Computed values

[DFT (PBEsol)] CaZrO3 (space group Cmcm): mean electronic relative permittivity = 4.620, long-wavelength refractive index (mean over directions) = 2.150; vs lab value: CaZrO3 (orthorhombic perovskite, Pnma): refractive index 2.06 (at 589 nm, greatest principal value)
[r2SCAN meta-GGA] BaNbSbO6 (space group Cm): mean electronic relative permittivity = 3.686, long-wavelength refractive index (mean over directions) = 1.920
[DFT (PBEsol)] Cd₃Al₃Sb₂AsSe₃ (space group No. 8) (remark: doubtful): mean electronic relative permittivity = 9.450, long-wavelength refractive index (mean over directions) = 3.074
[DFT (PBEsol)] Mg₂HgZnTe₄ (space group No. 25), (100) plane strained biaxially by +1.6%, remaining dimensions unchanged (remark: doubtful): mean electronic relative permittivity = 8.283, long-wavelength refractive index (mean over directions) = 2.878
[r2SCAN meta-GGA] BeZn₃SeTeS₂ (space group No. 25): mean electronic relative permittivity = 6.216, long-wavelength refractive index (mean over directions) = 2.493
[DFT (PBEsol)] Be₂AuGaSe₄ (space group No. 121) (remark: doubtful): mean electronic relative permittivity = 8.986, long-wavelength refractive index (mean over directions) = 2.998
[DFT (PBEsol)] AsTaO₄ (space group No. 30): mean electronic relative permittivity = 6.087, long-wavelength refractive index (mean over directions) = 2.467
[DFT (PBEsol)] RbNbS₂ (space group No. 187) (remark: doubtful): mean electronic relative permittivity = 10.84, long-wavelength refractive index (mean over directions) = 3.292
[DFT (PBEsol)] MgHgZnTe₃ (space group No. 25) (remark: doubtful): mean electronic relative permittivity = 9.417, mean lattice thermal conductivity at 300 K = 1.695 W/(m K), mean lattice thermal conductivity at 300 K with a single isotope of each element = 1.717 W/(m K), long-wavelength refractive index (mean over directions) = 3.069
[r2SCAN meta-GGA] Li₂In₂S₃Se (space group No. 5): mean electronic relative permittivity = 4.806, long-wavelength refractive index (mean over directions) = 2.192
[r2SCAN meta-GGA] KVOBr₃Cl (space group No. 1) (remark: doubtful): mean electronic relative permittivity = 4.039, long-wavelength refractive index (mean over directions) = 2.010
[SOGGA] zinc selenide (ZnSe), -3% uniaxial strain parallel to [001] (remark: doubtful): mean electronic relative permittivity = 7.430, long-wavelength refractive index (mean over directions) = 2.726; vs lab value: unstrained ZnSe (F-43m): electronic permittivity 5.7; unstrained ZnSe (zincblende, F-43m): refractive index 2.66 (wavelength within 546-633 nm)